Calculated properties

formula  case  theory  remark  ε(+1/0) − E_VBM, Si0.75Ge0.25 [eV]  ε(0/-1) − E_VBM, Si0.75Ge0.25 [eV]
O-vacancy–H complex near the SiO2/Si0.75Ge0.25(001) interface (Si0.75Ge0.25 strained to Si)  1.8 Å into the amorphous SiO2 from interface 1  TASK  one site in one model; its depth differs with its charge; the same calculation in HSE06 missed its lab check  0.21  0.63